Compound, Symmetry, Method, Calculated band gap [eV]
Sn3S2Se2Te2, No. 156, TASK, 0.00